{"compound": "a free-standing (011) film of 8 cation layers cut from monoclinic (P21/c) HfO2", "system": "with 1 HF taken up on each face per 37 Å² cell", "method": "r²SCAN+rVV10", "remark": "not checked against measurements; sensitive to the arrangement of H", "size of the vacuum-level shift from one face to the other [eV]": 0.00, "ionization potential change ΔI compared with the bare slab (bulk valence band top to vacuum level, both faces averaged) [eV]": 1.26}
{"compound": "amorphous InGaZnO4 with 6.9×10¹⁴ OH/cm²", "system": "tetrakis(dimethylamido)hafnium adsorbed on a full inhibitor layer of aniline (bound by aniline + OH* → C6H6N* + H2O; 4.3 per nm²), less one molecule per cell,, 1.16 nm² cell", "method": "r²SCAN+rVV10", "remark": "not checked against measurements; one patch of a glass that a learned potential made; the slab has a lower form", "E_ads of the molecule (negative = bound) [eV]": -0.91}